First-principles data

Crystal & Space group & System & Theory & Remark & Result & measured \\
\hline
Rb$_{2}$CuAuO$_{4}$ & Amm2 & - & r2SCAN & - & volume per atom 20.7 A^3/atom & - \\
(010) CrRu$_{5}$ surface & Cm & t$_{film}$ = 5.3 Å & r2SCAN & - & surface formation energy 3.37 J m-2 & - \\
(100) Y$_{2}$ScAu$_{2}$ surface & P4/mbm & t$_{film}$ = 11.9 Å & PBEsol & - & E$_{vac}$ − E$_{F}$ 3.36 eV & - \\
Pd3NiGa4 & R3 & - & r2SCAN+rVV10 & - & electronic density of states near the Fermi level (within about 0.4 eV) 0.298 states/eV per atom & - \\
La$_{8}$GeSe$_{7}$ & I4/mmm & neutral Ge antisite on the Se site (site 1 of 3), supercell of 32 atoms & r2SCAN & - & average nearest-neighbor outward relaxation at the defect site -0.057 Å; max. displacement of host atoms 0.057 Å & - \\
chalcopyrite ZnGeAs2 & I-42d & - & LC-ωPBE & - & calculated largest gap near E$_{F}$ 5.984 eV; calculated gap between the highest occupied and lowest unoccupied levels 5.984 eV & band gap 1.15 eV (chalcopyrite, at Γ) \\
Ca5Ir3S12 & P-62m & - & r2SCAN & - & E$_{form}$ -1.26 eV per atom & - \\
MnCoO$_{4}$ & Imma & - & PBEsol & - & volume per atom 10.3 A^3/atom & - \\
Ag$_{2}$Sn & I4/mmm & - & r2SCAN & doubtful & avg. Fermi velocity v$_{F}$ 9.922 10⁵ m/s & - \\
Lu$_{2}$MnSe$_{4}$ spinel & - & S dopant on a Se site, dopant: S, 12.5% & PBEsol+DMFT & - & largest paramagnetic-state d-shell local moment at long times 4.790 Bohr magnetons; maximum instantaneous local moment of a d shell 4.813 Bohr magnetons & - \\
Mg$_{3}$Zn$_{4}$S$_{5}$Se$_{2}$ & R3m & Br dopant on a Se site (next to 4 Mg), sublattice concentration 1/6 & HSE06 & - & calculated gap between the highest occupied and lowest unoccupied levels 0.000 eV & - \\
TiMn$_{2}$Pt & P4/mmm & Zr dopant on a Ti site, sublattice concentration 1/8 & r2SCAN & - & a 3.879 Å; c lattice constant 3.980 Å; ⟨d$_{NN}$⟩ (dopant site, 12-fold coordination) 2.814 Å; relative change in volume per atom 1.446 % & - \\
KNa$_{2}$NiO$_{2}$ & I4/mmm & - & r2SCAN-L & - & volume per atom 16.1 A^3/atom & - \\
(110) beta-RbCrCl$_{3}$ surface & - & t$_{film}$ = 12.0 Å & r2SCAN & not the ground state & net spin moment 0.80 μB per atom & - \\
CuAgHgSiSe$_{2}$Te$_{2}$ & Aem2 & - & r2SCAN & - & lowest photon energy hν with α ≥ 10 μm⁻¹ 1.603 eV; 589 nm reflectivity 33.98 %; 193 nm refractive index 1.887; k at 193 nm 1.782 & - \\
Sc2AsTe & R-3m & Cl substituting for Te, 1 in 7 & HSE06 & doubtful: it includes the strain energy of another functional's geometry & energy of substitution 0.19 eV & - \\
(101) Tl$_{2}$SeBr$_{6}$ surface & I4/m & t$_{film}$ = 11.8 Å & HSE06 & - & surface formation energy 0.03 J m-2 & - \\
ordered TaTe$_{1.25}$S$_{0.75}$ & Pm & - & LDA & doubtful: it includes the strain energy of another functional's geometry & E$_{form}$ -0.70 eV per atom & - \\
(11$\bar{2}$0) CsRbZn$_{2}$P$_{2}$ surface & P$\bar{3}$m1 & t$_{film}$ = 4.1 Å & HISS & doubtful: it includes the strain energy of another functional's geometry & surface formation energy 0.34 J m-2 & - \\
ZrTa2Pt2Se10 & P3m1 & - & rVV10 & - & electronic density of states near the Fermi level (within about 0.4 eV) 0.357 states/eV per atom & - \\
Cu$_{8}$GaAl$_{2}$ & P$\bar{1}$ & - & PBEsol & doubtful: it relaxed to a cell whose proportions differ from the given one's by over 8% & E$_{form}$ -0.16 eV per atom & - \\
ZrTaCoSi$_{2}$ & I$\bar{4}$m2 & - & r2SCAN & - & net spin moment 0.41 μB per atom & - \\
(010) Sc$_{2}$Te$_{3}$ surface & C2/m & t$_{film}$ = 18.2 Å & PBEsol & - & surface formation energy 0.41 J m-2 & - \\
GaAl3N4 & P21 & Ge substituting for Ga, 1 in 4 & HSE06 & doubtful: it includes the strain energy of another functional's geometry & energy of substitution 3.54 eV & - \\